Calculated properties

At the DD-RSH-CAM level, the Nb$_\text{Al}$ defect in Al3 As4 In1 (P$\bar{4}$3m) (ordered alloy) shows a Nb–As nearest-neighbour bond length for charge +2 of 2.47 Å, a Δr(Nb) from the lattice site, q = +2 of 0.03 Å, a Nb–As nearest-neighbour bond length for charge +1 of 2.51 Å, a Δr(Nb) from the lattice site, q = +1 of 0.02 Å, a Nb–As nearest-neighbour bond length for charge 0 of 2.55 Å and a Δr(Nb) from the lattice site, q = 0 of 0.01 Å.